DFT results

At the r²SCAN level, an O atom (bonded to 3 Ga; 2.76 Å from the defect) at an O vacancy (charge 0; the missing O was bonded to 1 In and 2 Ga; nearest metals Ga at 1.6 Å, In at 1.7 Å, Ga at 2.5 Å, Zn at 3.0 Å and Ga at 3.5 Å) in low-density a-InGaZnO4 (ρ = 5.53 g/cm³) (remark: not checked against measurements; a learned potential made the glass; with the core hole its sign may differ) shows an initial-state O 1s core-level shift (CLS) from the mean O binding energy in the defect-free film of 0.72 eV and an initial-state ΔBE(O 1s) vs. the same atom without the defect of -0.03 eV.
At the transition-state theory on HSE06-D3(BJ)//r2SCAN+rVV10 (no better than guessing on published processes) level, the initial uptake of MoCl5 with no inhibitor on Si(100)-(2×1), with one H on each dimer atom versus amorphous SiO2 with 4.1 OH per nm² (precursor at 10 Pa) (remark: r2SCAN+rVV10 missed its lab check on sticking probabilities; first steps on ideal surfaces, not a film's selectivity; one patch of a glass that a learned potential made; the slab has a lower form; this approach missed its lab check on selectivity; uptake on SiO2 may be too low) shows a common logarithm of the H-terminated Si to SiO2 uptake-rate ratio at T = 250 °C of -1.2, a common logarithm of the H-terminated Si to SiO2 uptake-rate ratio at T = 400 °C of -1.0 and a common logarithm of the H-terminated Si to SiO2 uptake-rate ratio at T = 550 °C of -0.7.
At the r2SCAN+rVV10 level, the etch step (*Si)SiH2Cl → *SiCl + SiH2(g) (SiH2 leaving) on (111)-oriented silicon in which every top surface atom carries one H atom (1.15 nm² cell) (remark: the saddle covers only part of the step; the saddle may be that of another motion) shows a change in outward dipole moment per cell from the initial surface to the transition state of -0.28 e Å and a q_Hirshfeld(reacting Cl, TS) of 0.04 e.
At the ωB97M-V/SMD//B3LYP-D4 with no outer waters and a literature proton hydration energy level, the aqueous equilibrium [Hf(OH)4(H2O)2] + NO3⁻ + H⁺ ⇌ [Hf(NO3)(OH)3(H2O)3] (ligand, in any protonation state: nitrate) (remark: not checked against measurements, and ωB97M-V/SMD's mean absolute error on binding constants is 8.1 log units) shows a decimal logarithm of the equilibrium constant K at 25 °C of 0.4 and a ΔrG⦵(25 °C) of -2.2 kJ mol⁻¹.
At the harmonic transition-state theory on RPBE//rev-vdW-DF2 level, Cl elimination from adsorbed cyclo[CH(SiCl)CHCHCHCH] to adsorbed cyclo[CH(Si)CHCHCHCH] plus adsorbed Cl on the Si-terminated NiSi2(111) surface shows a log10 of the rate constant of the forward reaction in s⁻¹ at 200 °C of 6.7, a log10 of the rate constant of the forward reaction in s⁻¹ at 300 °C of 7.7, a log10 of the rate constant of the forward reaction in s⁻¹ at 400 °C of 8.5 and a log10 kb (s⁻¹ per site, unit coverages) at 300 °C of 6.7.
At the CCSD(T)//ωB97X-D3(BJ) level, the gas-phase dissociative ionization e⁻ + InMe(PH3) → InMe + PH3⁺ + 2 e⁻ (remark: not checked against measurements) shows a thermodynamic threshold energy at 0 K of 9.94 eV.
According to optB88-vdW//rev-vdW-DF2, SiIN(CH3)2* → N(CH3)2* + SiI* on Si-terminated Mo3Si(110) (remark: the same calculation in rev-vdW-DF2 missed its lab check) has a transition-state energy relative to the adsorbed reactant of 0.75 eV.
At the r²SCAN level, a Zn atom (bonded to 4 O; 3.83 Å from the defect) at an O vacancy (charge 0; the missing O was bonded to 2 Ga and 1 Zn; nearest metals Ga at 1.5 Å, Ga at 1.6 Å, Zn at 2.0 Å, Zn at 2.7 Å and Zn at 3.6 Å) in amorphous Ga-Zn-O with Ga:Zn = 1:2 (remark: such values missed their lab check; a learned potential made the glass) shows a ⁶⁷Zn quadrupole coupling C_Q (eQV_zz/h) of -22.3 MHz and an EFG tensor asymmetry of 0.45.
At the CCSD(T)//ωB97X-D3(BJ) level, gaseous SiH2(OMe2) (name: (dimethyl ether)dihydridosilicon) (remark: not checked against measurements) shows an ionization energy without geometry relaxation of 7.67 eV, an IP_ad of 6.88 eV, an AEA to a weakly bound anionic complex of fragments of 0.46 eV and an anion VDE (anion is a weakly bound complex of fragments) of 1.28 eV.
According to ωB97M-V//ωB97X-D3(BJ), gaseous Hf(MeCp)(NMe2)2 (name: bis(dimethylamido)(methylcyclopentadienyl)hafnium) (remark: more diffuse functions might bind the anion more) has a hafnium 5d content of the orbital containing the added electron in the relaxed negative ion of 55 %, a hafnium 6s content of the orbital containing the added electron in the relaxed negative ion of 22 %, a carbon 2p content of the orbital containing the added electron in the relaxed negative ion of 14 %, a residual weight of the relaxed anion's extra-electron orbital after projecting out the occupied free-atom shells of 5 % and a root-mean-square orbital radius r_rms of the excess electron (relaxed anion) of 2.4 angstrom.
At the ωB97X-D3(BJ) level, gaseous Al(NH3)⁻ (triplet, in loosely held pieces, anion of: amminealuminium) shows a charge on the Al atom from Hirshfeld population analysis (HPA) of -0.94 e and a Hirshfeld spin density on Al of 1.91.
According to r2SCAN + spin-orbit coupling + Boltzmann transport with a constant mean free path, ZrAuGa (space group P-6m2) (r2SCAN structure) (remark: the same calculation in r2SCAN missed its lab check; the mean Hall coefficient's sign depends on the scattering that is assumed) has an ordinary RH at 295 K (H ∥ a, low-field limit, negative if electron-like) of -19.8 ×10⁻¹⁰ m³/C, an initial slope dρ_H/dB of the ordinary Hall resistivity at 295 K for B ∥ c (negative if electron-like) of 23.4 ×10⁻¹⁰ m³/C and a directional mean of the ordinary Hall coefficient for ωcτ ≪ 1 at 295 K (RH < 0 for electrons) of -5.41 ×10⁻¹⁰ m³/C.
According to ωB97M-V with measured sublimation enthalpies, the reaction 5/2 Zn(C2H5)2(g) + RuF5(g) → Ru(s) + 5/2 ZnF2(g) + 5/2 C2H4(g) + 5/2 C2H6(g) (remark: this method missed its lab check) has an enthalpy change of the reaction at 298 K of -6.78 eV.
At the ωB97X-D3(BJ) level, the transition state of the gas-phase reaction RuO4 + HOSiH2OSiH2OH → RuO3(OSiH2OSiH2OH)(OH) (singlet path; second reactant: a molecular model of a pair of neighbouring silanols; surface modeled: silica) shows an absolute value of the imaginary frequency of 1068 cm⁻¹ and a Hirshfeld charge of the first reactant fragment of 0.15 e.
According to a collision-limit estimate on PBE0-D3(BJ), the gas-phase reaction InCpCl2 → InCl2 + Cp (remark: not checked against measurements) has a maximum possible log10 k∞ at 200 °C, k∞ in s⁻¹ of -3.5, a maximum possible log10 k∞ at 300 °C, k∞ in s⁻¹ of 0.6 and a maximum possible log10 k∞ at 400 °C, k∞ in s⁻¹ of 3.4.
At the PBE0-D3(BJ)//ωB97X-D3(BJ) level, gaseous TiEt⁻ (triplet, anion of: ethyltitanium) (remark: the singlet is spin-contaminated, so the true gap is probably about twice this) shows a singlet–triplet splitting ΔEST (singlet minus triplet, no ZPE) of 0.44 eV.
According to PBE0-D3(BJ)//ωB97X-D3(BJ), gaseous ClO (name: chlorine monoxide) (remark: this method's mean absolute error is over its lab check's limit) has an EA_ad of 2.07 eV.
At the PBE0-D3(BJ) level, the gas-phase reaction TaF5 + NH3 → TaF4(NH2) + HF (remark: not checked against measurements) shows a ΔrH(298 K) of 51.0 kJ mol⁻¹ and a reaction entropy change at 298 K, 1 bar of -1 J/(mol K).
At the r2SCAN-D4//ωB97X-D3(BJ) level, the gas-phase abstraction Al(CH3CH(CH3)O)(CH3)2 + OH → Al(CH3CH(CH2)O)(CH3)2 + H2O (remark: the same calculation in ωB97M-V missed its lab check on activation energies; the saddle lies below the separated products) shows an activation enthalpy at 298 K relative to the separated reactants on the doublet surface of -130.9 kJ mol⁻¹.
According to ωB97M-V//r2SCAN+rVV10, Sn(NMe2)4 adsorbed on hydroxylated monoclinic HfO2(-111), with 2.3 terminal OH, 2.3 bridging OH and 2.3 H2O per nm² (coverage 0.76 per nm², reacted: SnC8H25N4 (with H from the surface, on Hf and O)) (remark: not checked against measurements; other products may be lower) has an adsorption energy with surface reaction, referenced to the gas-phase molecule (exothermic negative) of -2.83 eV.
At the RPBE level, calcium rhodium germanide (CaRh2Ge2) (space group I4/mmm) (remark: not checked against measurements) shows an a-axis Drude plasma energy squared of 13.2 eV² and a (ħω_p,c)² of 24.5 eV².
At the LAK on r2SCAN geometries level, an O atom (bonded to 1 In and 2 Ga; 2.55 Å from the defect) at interstitial H (charge -1; as H on metal; nearest metals Ga at 1.7 Å, In at 2.3 Å, Ga at 2.5 Å, In at 2.8 Å and In at 3.1 Å) in amorphous In-Ga-O with In:Ga = 1:5 (remark: such values missed their lab check; a learned potential made the glass; usually not the lowest form at this charge) shows a nuclear quadrupole coupling constant C_Q of ¹⁷O of 3.52 MHz.
According to r2SCAN ΔSCF on r2SCAN+rVV10 geometries, a surface Ir atom (bonded to O and 9 Ir, and to O of the adsorbate; 1.1 Å below the adsorbate-free surface's top heavy atom; one of 2 alike) beside reacted H2O2 (split into 2 × OH (on Ir)) on Ir(111)-(2×2) with 0.25 ML of O in fcc sites (coverage 0.98 per nm²) (remark: other products may be lower) has an EB(Ir 4f7/2) (EF = 0, calibrated to one experimental line) of 61.12 eV, an iridium 4f7/2 core-electron binding energy shift (ΔCEBE) from the same level in the substrate of 0.31 eV, an initial-state contribution to the Ir 4f7/2 core-level shift relative to the substrate peak of 0.24 eV and a core-hole screening contribution to the Ir 4f7/2 BE shift relative to the substrate signal of 0.07 eV.
At the transition-state theory on r2SCAN+rVV10 level, the reaction Mo(CO)6 → Mo(CO)5* + CO on F-covered TiN(111) with all sites of the next N plane occupied by F (0.93 nm² cell, gas at 10 Pa) (remark: this method missed its lab check on sticking probabilities; the saddle may be that of another motion) shows an Arrhenius activation energy at 250 °C, relative to the adsorbed state of 1.58 eV, a log10 of the pre-exponential factor for the reaction from the adsorbed state in s⁻¹ at 250 °C of 14.0, a log10[k(250 °C)/s⁻¹] for the adsorbed precursor state reacting of -1.2, a log kb (base 10, backward reaction, s⁻¹) at 250 °C of 8.1 and a log10 of the reactive sticking coefficient at 250 °C of -14.8.